DFT results

Q: What does DFT (r2SCAN) give for LaPdAuAl2 (P4/nmm)?
A: The DOS at EF with SOC is 0.68 per eV per atom.

Task: estimate the DFT (r2SCAN) result for Ca6Co2Sn7 (C2/m).
Answer: DOS at EF with SOC 0.26 per eV per atom

Q: What does r2SCAN+rVV10 give for Ac3As2Se (Immm)?
A: The DOS at EF with SOC is 0.29 per eV per atom.

Task: estimate the DFT (r2SCAN) result for SnNbSe2 (P-6m2).
Answer: DOS at EF with SOC 0.31 per eV per atom

Q: What does DFT (r2SCAN) give for Sr3Ca4Sn3N2 (Cmmm)?
A: The DOS at EF with SOC is 0.11 per eV per atom.

Q: What does DFT (r2SCAN) give for Sc2W4Si5 (Ibam)?
A: The DOS at EF with SOC is 0.42 per eV per atom and the binding energy per atom relative to free atoms (SOC included) is 6.09 eV per atom.

Task: estimate the DFT (r2SCAN) result for Ir3InB (Pm-3m).
Answer: DOS at EF with SOC 0.52 per eV per atom

Q: What does r2SCAN+rVV10 give for Y6As5Te (C2/m)?
A: The DOS at EF with SOC is 0.17 per eV per atom.

Q: What does DFT (r2SCAN) give for Mo2Pt (C2/m)?
A: The DOS at EF with SOC is 0.63 per eV per atom.

Task: estimate the DFT (r2SCAN) result for Sc6MnPt5 (Immm).
Answer: DOS at EF with SOC 0.50 per eV per atom and binding energy per atom relative to free atoms (SOC included) 5.52 eV per atom

Task: estimate the r2SCAN+rVV10 result for Cs2Li2VTe4 (C222).
Answer: DOS at EF with SOC 0.18 per eV per atom

Task: estimate the DFT (r2SCAN) result for Ba3IrC4 (C2/m).
Answer: DOS at EF with SOC 0.36 per eV per atom

Task: estimate the r2SCAN+rVV10 result for La5Ge2Te2 (Cmce).
Answer: DOS at EF with SOC 0.82 per eV per atom

Task: estimate the DFT (r2SCAN) result for YAuZn (P63/mmc).
Answer: DOS at EF with SOC 0.60 per eV per atom

Q: What does DFT (r2SCAN) give for Sc2PtAl3 (R-3m)?
A: The DOS at EF with SOC is 0.66 per eV per atom and the binding energy per atom relative to free atoms (SOC included) is 4.86 eV per atom.

Task: estimate the DFT (r2SCAN) result for Ce2Ac3UN6 (C2/m).
Answer: DOS at EF with SOC 0.31 per eV per atom